Relaxed structures from a DFT study of F on O's site next to interstitial H in Al2O3 (R-3c)

They can include metastable forms and reference structures, such as a clean host or a free molecule. Learned potentials proposed many of the starting structures, and made any amorphous part.

A periodic cell (Al76FHO113, charge -2), relaxed in HSE06:
191
Lattice="4.7596 10.9917 -4.3321 7.1393 -9.6178 -4.3321 -11.8989 -1.374 -4.3321" pbc="T T T"
Al -0.003 0.003 -11.065
Al 0.008 -2.749 -10.581
Al -2.392 1.383 -10.587
Al 2.385 1.382 -10.599
O -3.186 -5.334 -9.767
O -3.295 -0.026 -9.798
O 4.043 1.266 -9.764
O -3.1 2.883 -9.787
O 1.643 2.854 -9.751
O -0.916 4.117 -9.754
O -3.095 5.403 -9.788
O -0.961 -4.09 -9.741
O -3.127 -2.835 -9.739
O 1.651 -2.836 -9.744
O -0.723 -1.257 -9.743
O 4.033 -1.257 -9.749
O 1.461 0.01 -9.749
O 6.219 -0.007 -9.746
O -0.731 1.263 -9.749
Al -4.796 -5.489 -8.905
Al -0.088 -5.478 -8.876
Al 2.382 -1.366 -8.91
Al 7.142 -1.385 -8.9
Al -2.385 -1.35 -8.903
Al -0.004 2.747 -8.904
Al 4.76 2.754 -8.911
Al -2.397 6.859 -8.909
Al -4.747 2.764 -8.797
Al -4.77 -8.244 -8.429
Al -2.424 -4.093 -8.422
Al 2.357 -4.106 -8.432
Al -4.77 0.023 -8.413
Al 0.001 0.004 -8.421
Al 4.76 0 -8.433
Al 9.52 -0.004 -8.4
Al -2.386 4.116 -8.437
Al 2.378 4.113 -8.424
Al -4.757 8.242 -8.416
O -3.92 1.467 -7.759
O -6.265 2.768 -7.661
O -4.006 4.071 -7.667
O -3.845 -9.62 -7.584
O -6.41 -8.357 -7.592
O -1.666 -8.361 -7.583
O -4.039 -6.755 -7.588
O -6.224 -5.498 -7.592
O 3.322 -5.441 -7.562
O -4.062 -4.224 -7.577
O 0.711 -4.211 -7.573
O 5.489 -4.231 -7.583
O -6.413 -2.634 -7.57
O -1.648 -2.625 -7.577
O 3.11 -2.625 -7.585
O 7.852 -2.63 -7.584
O -3.836 -1.367 -7.565
O 0.931 -1.365 -7.579
O 5.673 -1.373 -7.584
O 10.438 -1.366 -7.568
O -6.441 -0.103 -7.582
O -1.637 -0.113 -7.583
O 3.114 -0.105 -7.586
O 7.855 -0.118 -7.581
O 0.74 1.482 -7.584
O 5.49 1.483 -7.595
O 10.255 1.487 -7.578
O -1.437 2.749 -7.587
O 3.303 2.739 -7.586
O 8.058 2.749 -7.607
O 0.734 4.001 -7.577
O 5.491 4.006 -7.606
O -6.425 5.616 -7.582
O -1.649 5.604 -7.586
O 3.112 5.601 -7.578
O 0.929 6.828 -7.572
O -3.844 6.865 -7.58
O -6.409 8.136 -7.576
O -1.66 8.113 -7.571
O -4.028 9.727 -7.576
O 0.537 -6.708 -7.477
O -1.532 -5.424 -7.541
Al 2.347 -6.919 -6.903
Al -2.421 1.391 -6.762
Al -4.757 5.422 -6.762
Al -2.362 9.635 -6.764
Al -7.151 -6.875 -6.746
Al -2.38 -6.861 -6.749
Al 4.757 -2.752 -6.74
Al -4.762 -2.744 -6.723
Al 0.016 -2.745 -6.736
Al 9.506 -2.734 -6.737
Al 2.386 1.376 -6.734
Al 7.138 1.389 -6.731
Al -7.183 1.491 -6.698
Al -0.012 5.473 -6.734
Al 4.777 5.487 -6.743
Al -4.763 -5.507 -6.261
Al 4.735 -5.499 -6.266
Al -2.333 -1.406 -6.258
Al 2.389 -1.372 -6.259
Al 7.125 -1.36 -6.254
Al -0.002 2.735 -6.259
Al -9.626 2.786 -6.267
Al 4.771 2.755 -6.256
Al 2.382 6.848 -6.251
Al -2.399 6.862 -6.262
Al 7.14 6.859 -6.26
Al 2.406 -9.632 -6.205
Al -0.015 -5.486 -6.224
Al -7.125 -1.341 -6.245
F -4.917 0.72 -5.838
Al -5.061 2.542 -5.695
O 4.048 -9.78 -5.366
O 1.644 -8.136 -5.447
O 6.399 -8.145 -5.417
O -0.954 -6.864 -5.385
O 3.835 -6.884 -5.435
O -3.122 -5.616 -5.405
O 1.649 -5.601 -5.42
O 6.387 -5.608 -5.418
O -5.493 -4.053 -5.403
O -0.723 -4.008 -5.394
O 4.035 -3.999 -5.414
O -3.287 -2.787 -5.418
O 1.479 -2.754 -5.419
O -8.059 -2.742 -5.413
O 6.2 -2.734 -5.415
O -5.479 -1.585 -5.366
O -10.253 -1.493 -5.403
O -0.676 -1.513 -5.416
O 4.031 -1.474 -5.412
O -7.918 0.095 -5.419
O 1.666 0.111 -5.415
O 6.401 0.115 -5.41
O -10.49 1.369 -5.419
O -0.872 1.371 -5.401
O 3.835 1.382 -5.417
O -3.088 2.579 -5.435
O 1.651 2.637 -5.416
O 6.409 2.637 -5.434
O -8.123 2.767 -5.361
O -0.74 4.227 -5.42
O 4.008 4.239 -5.448
O -5.554 4.307 -5.399
O -3.311 5.483 -5.422
O 1.441 5.484 -5.415
O 6.21 5.5 -5.441
O -0.738 6.754 -5.417
O 4.03 6.761 -5.417
O 1.665 8.324 -5.392
O 6.418 8.352 -5.411
O 3.853 9.599 -5.401
O -2.896 -0.017 -5.295
Al 4.753 -8.248 -4.574
Al -2.37 -4.14 -4.567
Al 2.385 -4.131 -4.58
Al -9.532 0.009 -4.572
Al 0.026 -0.015 -4.569
Al 4.759 0.018 -4.555
Al -2.406 4.089 -4.593
Al 2.378 4.124 -4.576
Al 4.769 8.236 -4.562
Al -4.584 -0.208 -4.446
Al 2.383 -6.863 -4.153
Al -7.148 1.44 -4.177
H -4.884 2.428 -4.169
Al -4.772 -2.844 -4.085
Al 0.015 -2.754 -4.089
Al 4.752 -2.735 -4.09
Al -2.317 1.323 -4.091
Al 2.387 1.384 -4.082
Al -0.021 5.495 -4.094
Al 4.748 5.503 -4.11
O 3.11 -5.382 -3.275
O 0.927 -4.122 -3.253
O 3.11 -2.857 -3.251
O -6.158 0.003 -3.293
O 3.296 -0.001 -3.251
O -1.656 2.849 -3.256
O 0.886 4.12 -3.251
O 3.068 5.411 -3.28
O -1.638 -2.876 -3.241
O -4.01 -1.407 -3.19
O 0.758 -1.277 -3.246
O -1.392 -0.038 -3.21
O 0.742 1.257 -3.241
O 3.075 2.885 -3.249
O -3.865 1.054 -3.132
Al -2.347 -1.405 -2.377
Al 2.397 -1.376 -2.399
Al -0.025 2.731 -2.406
Al 0.011 -0.014 -1.918

A periodic cell (Al76FHO113), relaxed in HSE06:
191
Lattice="4.7596 10.9917 -4.3321 7.1393 -9.6178 -4.3321 -11.8989 -1.374 -4.3321" pbc="T T T"
Al 0.008 0.016 -11.088
Al 0.012 -2.732 -10.592
Al -2.388 1.382 -10.589
Al 2.41 1.39 -10.602
O -3.11 -5.276 -9.772
O 1.662 -2.853 -9.75
O -3.105 -2.812 -9.757
O 4.033 -1.263 -9.753
O -0.722 -1.245 -9.755
O 1.462 0.018 -9.772
O -0.722 1.276 -9.767
O -0.91 -4.096 -9.746
O -3.305 0.013 -9.75
O 6.22 -0.005 -9.749
O 4.043 1.252 -9.736
O -3.115 2.862 -9.743
O 1.651 2.861 -9.745
O -0.94 4.13 -9.725
O -3.114 5.385 -9.744
F -2.957 -7.58 -9.212
Al -4.745 -5.466 -8.887
Al 0.018 -5.475 -8.903
Al -2.376 -1.352 -8.91
Al 2.383 -1.364 -8.916
Al 7.14 -1.376 -8.906
Al -4.762 2.746 -8.902
Al 4.761 2.749 -8.905
Al 0 2.755 -8.904
Al -2.381 6.868 -8.901
Al -4.819 -8.195 -8.36
Al -2.376 -4.099 -8.429
Al 2.393 -4.118 -8.422
Al -4.766 0.003 -8.423
Al 0.003 0.005 -8.437
Al 4.765 0 -8.428
Al 9.518 0.009 -8.432
Al -2.381 4.121 -8.416
Al 2.381 4.124 -8.421
Al -4.758 8.223 -8.426
O -3.832 -9.574 -7.644
O -6.438 -8.343 -7.569
O 0.737 -6.749 -7.578
O -6.231 -5.483 -7.58
O -1.463 -5.494 -7.59
O 3.315 -5.495 -7.58
O -4.03 -4.213 -7.579
O 0.735 -4.23 -7.584
O 5.507 -4.246 -7.563
O -6.417 -2.63 -7.582
O -1.65 -2.626 -7.586
O 3.118 -2.636 -7.581
O 7.868 -2.624 -7.588
O -3.84 -1.366 -7.58
O 0.926 -1.373 -7.599
O 5.682 -1.374 -7.58
O 10.447 -1.353 -7.588
O -6.419 -0.109 -7.579
O -1.651 -0.107 -7.595
O 3.112 -0.114 -7.592
O 7.867 -0.104 -7.585
O -4.034 1.487 -7.582
O 0.728 1.486 -7.588
O 5.488 1.486 -7.579
O 10.251 1.498 -7.59
O -1.458 2.748 -7.581
O 3.301 2.746 -7.579
O 8.059 2.749 -7.585
O -6.211 2.752 -7.588
O -4.03 4.011 -7.578
O 0.728 4.009 -7.574
O 5.488 4.007 -7.58
O -6.408 5.613 -7.579
O -1.651 5.606 -7.573
O 3.106 5.606 -7.57
O -3.833 6.864 -7.579
O 0.92 6.867 -7.572
O -6.409 8.136 -7.582
O -1.651 8.129 -7.579
O -4.039 9.725 -7.595
O -1.591 -8.373 -7.504
O -4.099 -6.719 -7.479
Al -7.151 -6.851 -6.723
Al -2.382 -6.867 -6.737
Al 2.387 -6.867 -6.74
Al 4.767 -2.751 -6.736
Al -4.765 -2.739 -6.738
Al 0.002 -2.746 -6.747
Al 9.516 -2.688 -6.739
Al -7.133 1.383 -6.735
Al -2.382 1.373 -6.745
Al 2.38 1.365 -6.744
Al 7.138 1.378 -6.74
Al -4.756 5.495 -6.736
Al -0.001 5.493 -6.73
Al 4.758 5.493 -6.741
Al -2.383 9.616 -6.745
Al 2.376 -9.62 -6.261
Al 0.001 -5.499 -6.257
Al 4.785 -5.504 -6.253
Al -7.149 -1.372 -6.256
Al -2.387 -1.377 -6.265
Al 2.386 -1.381 -6.269
Al 7.136 -1.362 -6.257
Al -4.759 2.749 -6.255
Al -0.004 2.74 -6.261
Al 4.758 2.745 -6.258
Al -9.446 2.88 -6.286
Al -2.375 6.868 -6.255
Al 2.38 6.865 -6.254
Al 7.134 6.858 -6.261
Al -4.766 -5.487 -6.229
O 4.025 -9.733 -5.417
O 1.655 -8.131 -5.416
O 6.4 -8.131 -5.421
O -0.92 -6.86 -5.401
O 3.847 -6.866 -5.415
O -3.106 -5.6 -5.398
O 1.657 -5.609 -5.417
O 6.483 -5.64 -5.4
O -5.491 -4.006 -5.408
O -0.729 -4.013 -5.419
O 4.045 -4.019 -5.415
O -8.057 -2.757 -5.418
O 1.46 -2.754 -5.426
O -3.306 -2.747 -5.413
O 6.219 -2.742 -5.414
O -10.26 -1.584 -5.412
O -5.496 -1.486 -5.416
O -0.733 -1.496 -5.432
O 4.032 -1.488 -5.415
O -7.88 0.128 -5.413
O -3.115 0.107 -5.421
O 1.656 0.098 -5.444
O 6.406 0.117 -5.413
O -5.677 1.369 -5.415
O -0.94 1.363 -5.441
O 3.832 1.375 -5.41
O -3.11 2.634 -5.415
O 1.649 2.632 -5.414
O 6.407 2.636 -5.414
O -7.801 2.677 -5.446
O -5.472 4.244 -5.413
O -0.72 4.224 -5.399
O 4.031 4.232 -5.412
O -3.291 5.497 -5.408
O 1.458 5.487 -5.399
O 6.214 5.489 -5.417
O -0.727 6.75 -5.408
O 4.032 6.758 -5.416
O 6.412 8.32 -5.413
O 1.651 8.353 -5.417
O 3.832 9.614 -5.422
Al 4.749 -8.251 -4.58
Al -2.379 -4.12 -4.569
Al 2.384 -4.124 -4.578
Al -9.55 -0.039 -4.633
Al -4.763 -0.004 -4.574
Al -0.007 -0.021 -4.612
Al 4.754 0.001 -4.571
Al -2.379 4.117 -4.572
Al 2.387 4.11 -4.58
Al 4.76 8.245 -4.579
Al 2.377 -6.868 -4.092
Al -4.761 -2.751 -4.088
Al 0 -2.762 -4.098
Al 4.756 -2.744 -4.091
Al -7.138 1.38 -4.079
Al -2.386 1.358 -4.102
Al 2.369 1.369 -4.093
Al 0.012 5.489 -4.076
Al 4.771 5.505 -4.098
O 0.667 1.203 -3.371
O 0.921 -4.133 -3.257
O -1.653 -2.867 -3.254
O 3.105 -2.866 -3.256
O -4.035 -1.266 -3.251
O 0.724 -1.288 -3.261
O -6.212 -0.005 -3.251
O -1.474 -0.017 -3.258
O -1.651 2.849 -3.254
O 3.113 5.424 -3.259
O 3.105 -5.385 -3.247
O 3.288 0.001 -3.243
O -4.031 1.261 -3.249
O 3.105 2.878 -3.235
O 0.944 4.101 -3.2
Al -0.007 2.67 -2.463
Al -2.385 -1.382 -2.413
Al 2.371 -1.395 -2.409
Al 0 -0.017 -1.944
H 1.408 1.945 -1.621

A periodic cell (Al76FHO113, charge +2), relaxed in HSE06:
191
Lattice="4.7596 10.9917 -4.3321 7.1393 -9.6178 -4.3321 -11.8989 -1.374 -4.3321" pbc="T T T"
Al -0.02 -0.006 -11.065
Al -0.003 -2.746 -10.587
Al -2.385 1.379 -10.594
Al 2.36 1.377 -10.559
O 6.211 0.007 -9.76
O 4.029 1.26 -9.761
O -3.112 2.863 -9.755
O -3.099 -5.386 -9.742
O -0.921 -4.118 -9.748
O -3.107 -2.861 -9.75
O 1.649 -2.862 -9.747
O -0.736 -1.261 -9.75
O 4.025 -1.253 -9.748
O -3.331 0.013 -9.745
O 1.449 0.002 -9.737
O -0.744 1.26 -9.745
O 1.64 2.863 -9.73
O -0.928 4.124 -9.745
O -3.107 5.39 -9.749
Al 4.756 2.752 -9.001
Al -4.749 -5.496 -8.907
Al -0.002 -5.487 -8.899
Al -2.371 -1.39 -8.907
Al 2.372 -1.376 -8.909
Al 7.141 -1.38 -8.917
Al -0.015 2.747 -8.905
Al -4.725 2.815 -8.927
Al -2.385 6.879 -8.906
Al -4.782 -8.23 -8.418
Al -2.375 -4.126 -8.415
Al 2.383 -4.121 -8.421
Al -4.695 -0.035 -8.414
Al -0.015 -0.002 -8.424
Al 4.757 -0.013 -8.439
Al 9.525 -0.013 -8.428
Al -2.362 4.141 -8.424
Al 2.362 4.128 -8.425
Al -4.765 8.239 -8.423
O -3.872 -9.615 -7.563
O -6.429 -8.359 -7.582
O -4.037 -6.758 -7.576
O 0.744 -6.765 -7.576
O -6.214 -5.498 -7.58
O 3.302 -5.497 -7.582
O -4.028 -4.238 -7.577
O 0.734 -4.234 -7.584
O 5.485 -4.237 -7.58
O -6.398 -2.638 -7.589
O -1.645 -2.634 -7.581
O 3.11 -2.625 -7.586
O 7.871 -2.647 -7.581
O -3.826 -1.393 -7.58
O 0.926 -1.363 -7.581
O 5.686 -1.374 -7.589
O 10.445 -1.389 -7.589
O -6.376 -0.121 -7.617
O -1.667 -0.11 -7.584
O 3.122 -0.084 -7.558
O 7.877 -0.132 -7.597
O -4.05 1.493 -7.575
O 0.702 1.486 -7.582
O 5.503 1.488 -7.603
O 10.228 1.482 -7.577
O 3.291 2.732 -7.597
O 8.025 2.747 -7.555
O -6.199 2.785 -7.621
O -1.47 2.754 -7.579
O -4.028 4.03 -7.598
O 0.723 4.005 -7.57
O 5.474 4.025 -7.596
O -6.398 5.628 -7.581
O -1.649 5.619 -7.581
O -3.834 6.879 -7.583
O 0.932 6.857 -7.578
O -6.418 8.137 -7.58
O -1.652 8.141 -7.586
O -4.051 9.732 -7.581
O -1.692 -8.369 -7.549
O -1.46 -5.474 -7.543
O 3.126 5.578 -7.549
Al 7.157 1.321 -6.77
Al 2.326 1.38 -6.765
Al 4.798 5.549 -6.773
Al -2.387 9.627 -6.76
Al -7.141 -6.864 -6.744
Al -2.394 -6.855 -6.733
Al 2.385 -6.868 -6.743
Al -4.745 -2.763 -6.735
Al 4.762 -2.751 -6.747
Al 9.52 -2.76 -6.73
Al 0.006 -2.746 -6.745
Al -2.387 1.378 -6.734
Al -4.751 5.519 -6.73
Al -0.006 5.494 -6.734
Al 4.754 2.745 -6.46
Al -4.763 -5.496 -6.255
Al -0.001 -5.484 -6.259
Al 4.761 -5.498 -6.257
Al -7.116 -1.389 -6.286
Al -2.374 -1.377 -6.258
Al 2.385 -1.377 -6.267
Al 7.15 -1.399 -6.268
Al -4.761 2.787 -6.316
Al -0.021 2.754 -6.257
Al -2.378 6.877 -6.255
Al 2.376 6.861 -6.259
Al 7.156 6.892 -6.271
Al 2.388 -9.616 -6.239
H -8.162 0.646 -6.157
Al -9.437 2.745 -6.2
O 4.03 -9.735 -5.41
O 1.653 -8.133 -5.424
O 6.41 -8.132 -5.411
O -0.93 -6.866 -5.421
O 3.834 -6.877 -5.412
O -3.113 -5.606 -5.399
O 1.65 -5.608 -5.412
O 6.414 -5.609 -5.413
O -5.489 -4.002 -5.414
O -0.723 -4.005 -5.405
O 4.032 -4.009 -5.418
O 6.217 -2.75 -5.416
O -8.058 -2.733 -5.42
O -3.305 -2.745 -5.408
O 1.461 -2.74 -5.424
O -10.264 -1.489 -5.413
O -5.49 -1.462 -5.427
O -0.726 -1.482 -5.419
O 4.035 -1.485 -5.423
O -7.932 0.083 -5.387
O -3.119 0.105 -5.412
O 1.672 0.126 -5.417
O 6.428 0.113 -5.441
O -10.426 1.362 -5.413
F -5.56 1.377 -5.357
O -0.933 1.374 -5.415
O -3.132 2.634 -5.422
O 1.652 2.62 -5.419
O -5.49 4.22 -5.43
O -0.733 4.234 -5.409
O -3.305 5.499 -5.417
O 1.459 5.491 -5.412
O 6.205 5.511 -5.445
O 4.034 6.723 -5.413
O -0.728 6.757 -5.417
O 1.655 8.347 -5.421
O 6.411 8.36 -5.418
O 3.834 9.611 -5.419
O 3.94 1.461 -5.314
O -7.883 2.655 -5.288
O 6.276 2.679 -5.311
O 4.059 4.076 -5.279
Al 4.761 -8.25 -4.576
Al -2.374 -4.117 -4.575
Al 2.382 -4.114 -4.586
Al 4.798 -0.06 -4.586
Al -0.02 -0.004 -4.574
Al -2.388 4.119 -4.573
Al 4.763 8.258 -4.573
Al -4.713 -0.067 -4.508
Al -9.617 -0.03 -4.498
Al 2.307 4.127 -4.549
Al 2.389 -6.86 -4.101
Al -4.761 -2.777 -4.086
Al 4.764 -2.768 -4.095
Al 0.002 -2.735 -4.103
Al 2.318 1.326 -4.093
Al -7.229 1.435 -4.074
Al -2.379 1.378 -4.086
Al -0.013 5.495 -4.081
Al 4.761 5.565 -4.075
Al 4.782 2.759 -3.945
O 3.106 -5.378 -3.251
O 0.935 -4.096 -3.262
O 3.116 -2.85 -3.252
O 0.732 -1.252 -3.258
O -6.243 0.027 -3.307
O -1.645 -2.872 -3.246
O -4.041 -1.282 -3.236
O -1.467 -0.008 -3.25
O 3.316 0.007 -3.249
O -4.031 1.245 -3.245
O 0.709 1.259 -3.248
O 3.119 2.786 -3.234
O -1.653 2.859 -3.247
O 0.935 4.113 -3.247
O 3.122 5.357 -3.239
Al -2.376 -1.387 -2.404
Al 2.38 -1.37 -2.405
Al 0.004 2.756 -2.397
Al -0.012 -0.001 -1.927

A periodic cell (Al76FHO113, charge +3, net moment 1 μB), relaxed in HSE06:
191
Lattice="4.7596 10.9917 -4.3321 7.1393 -9.6178 -4.3321 -11.8989 -1.374 -4.3321" pbc="T T T"
Al -0.016 -0.002 -11.069
Al -0.002 -2.741 -10.59
Al -2.383 1.376 -10.592
Al 2.361 1.395 -10.562
O -0.732 -1.259 -9.751
O 4.024 -1.25 -9.753
O 1.462 0.005 -9.756
O 4.03 1.265 -9.771
O -3.095 -5.402 -9.746
O -0.914 -4.121 -9.744
O -3.104 -2.867 -9.749
O 1.648 -2.866 -9.743
O -3.336 0.016 -9.74
O 6.214 0.005 -9.749
O -0.739 1.26 -9.75
O -3.111 2.86 -9.749
O 1.643 2.87 -9.736
O -0.93 4.123 -9.745
O -3.112 5.385 -9.742
Al 4.758 2.751 -8.993
Al -4.754 -5.495 -8.904
Al -2.371 -1.388 -8.907
Al 2.372 -1.371 -8.909
Al 7.144 -1.383 -8.913
Al -0.016 2.748 -8.908
Al -4.717 2.805 -8.927
Al -2.384 6.877 -8.907
Al 0.026 -5.41 -8.831
Al -4.797 -8.222 -8.413
Al -2.381 -4.121 -8.421
Al 2.405 -4.108 -8.414
Al -4.701 -0.037 -8.406
Al -0.016 -0.001 -8.429
Al 4.759 -0.013 -8.427
Al 9.528 -0.013 -8.427
Al -2.364 4.14 -8.424
Al 2.361 4.128 -8.422
Al -4.763 8.236 -8.441
O -3.861 -9.605 -7.569
O -6.434 -8.359 -7.579
O -1.684 -8.33 -7.574
O -4.039 -6.757 -7.577
O 0.738 -6.764 -7.585
O -6.216 -5.498 -7.578
O -1.443 -5.492 -7.579
O 3.299 -5.497 -7.58
O -4.025 -4.241 -7.58
O 0.75 -4.225 -7.566
O 5.481 -4.237 -7.579
O 7.87 -2.65 -7.579
O -6.397 -2.64 -7.591
O -1.642 -2.639 -7.582
O 3.116 -2.617 -7.585
O -3.825 -1.394 -7.579
O 0.929 -1.359 -7.583
O 5.687 -1.374 -7.584
O 10.45 -1.387 -7.586
O -6.382 -0.125 -7.594
O -1.668 -0.112 -7.588
O 3.123 -0.079 -7.557
O 7.881 -0.137 -7.592
O -4.063 1.499 -7.565
O 0.7 1.484 -7.591
O 5.506 1.489 -7.597
O 10.231 1.483 -7.576
O 3.293 2.73 -7.597
O -1.476 2.752 -7.579
O -4.049 4.02 -7.594
O 0.719 4.005 -7.576
O 5.476 4.024 -7.594
O -6.403 5.623 -7.58
O -1.656 5.616 -7.579
O 3.124 5.577 -7.551
O -3.837 6.884 -7.583
O 0.931 6.853 -7.58
O -6.408 8.142 -7.583
O -1.65 8.136 -7.583
O -4.015 9.756 -7.621
O 8.023 2.745 -7.55
O -6.28 2.764 -7.539
Al 7.164 1.312 -6.772
Al 2.317 1.38 -6.768
Al 4.791 5.542 -6.771
Al -7.143 -6.863 -6.741
Al 2.394 -6.87 -6.736
Al -2.401 -6.843 -6.727
Al -4.743 -2.765 -6.733
Al 9.52 -2.755 -6.734
Al 0.007 -2.733 -6.737
Al 4.764 -2.749 -6.742
Al -2.38 1.37 -6.735
Al -4.759 5.526 -6.733
Al -0.008 5.492 -6.738
Al -2.369 9.61 -6.737
Al 4.756 2.749 -6.458
Al -4.768 -5.496 -6.254
Al 4.755 -5.493 -6.252
Al -7.11 -1.391 -6.301
Al -2.374 -1.382 -6.259
Al 2.385 -1.374 -6.263
Al 7.148 -1.4 -6.265
Al -9.55 2.731 -6.285
Al -4.722 2.792 -6.302
Al -0.028 2.753 -6.262
Al -2.379 6.871 -6.257
Al 2.372 6.861 -6.259
Al 7.152 6.887 -6.265
Al 2.4 -9.621 -6.226
Al 0.003 -5.483 -6.225
H -7.251 2.619 -6.174
O 4.034 -9.736 -5.404
O 1.652 -8.132 -5.427
O 6.411 -8.132 -5.409
O -0.927 -6.865 -5.422
O 3.833 -6.877 -5.409
O -3.107 -5.603 -5.409
O 1.652 -5.611 -5.409
O 6.411 -5.611 -5.413
O -5.49 -4.004 -5.415
O -0.726 -4.007 -5.406
O 4.03 -4.008 -5.416
O 6.217 -2.751 -5.414
O -8.058 -2.737 -5.427
O -3.305 -2.747 -5.409
O 1.459 -2.739 -5.42
O -10.266 -1.486 -5.416
O -5.488 -1.464 -5.423
O -0.727 -1.483 -5.42
O 4.033 -1.484 -5.42
O -3.118 0.106 -5.416
O 1.676 0.128 -5.412
O 6.427 0.118 -5.436
O -10.431 1.371 -5.422
O -0.934 1.371 -5.416
O -3.124 2.633 -5.416
O 1.644 2.616 -5.432
O -7.834 2.656 -5.379
O -5.503 4.208 -5.42
O -0.735 4.233 -5.411
O -3.311 5.493 -5.418
O 1.455 5.489 -5.414
O 6.198 5.498 -5.42
O 4.031 6.725 -5.413
O -0.731 6.756 -5.416
O 1.656 8.345 -5.418
O 6.41 8.359 -5.419
O 3.835 9.609 -5.418
F -5.579 1.381 -5.331
O 3.946 1.469 -5.299
O 6.26 2.691 -5.278
O 4.057 4.088 -5.291
O -7.887 0.01 -5.236
Al 4.761 -8.252 -4.572
Al -2.376 -4.116 -4.572
Al 2.382 -4.112 -4.58
Al 4.797 -0.064 -4.587
Al -0.019 -0.006 -4.576
Al -2.384 4.119 -4.568
Al 2.303 4.116 -4.58
Al 4.763 8.259 -4.575
Al -4.695 -0.082 -4.504
Al -9.646 -0.009 -4.527
Al 2.391 -6.861 -4.094
Al -4.76 -2.782 -4.085
Al 4.763 -2.77 -4.091
Al 0.003 -2.737 -4.096
Al 2.312 1.333 -4.077
Al -2.377 1.372 -4.085
Al -0.021 5.501 -4.088
Al 4.747 5.569 -4.088
Al -7.184 1.387 -3.991
Al 4.75 2.723 -3.953
O 0.934 -4.102 -3.255
O 3.114 -2.853 -3.251
O 0.732 -1.252 -3.258
O -6.219 0.009 -3.276
O 3.086 2.82 -3.259
O 0.913 4.108 -3.254
O 3.102 -5.38 -3.243
O -1.644 -2.875 -3.246
O -4.035 -1.288 -3.232
O -1.468 -0.012 -3.249
O 3.316 0.018 -3.236
O -4.031 1.242 -3.245
O 0.699 1.259 -3.247
O -1.664 2.857 -3.247
O 3.112 5.357 -3.237
Al -2.373 -1.393 -2.402
Al 2.38 -1.372 -2.412
Al -0.029 2.741 -2.401
Al -0.016 -0.007 -1.93
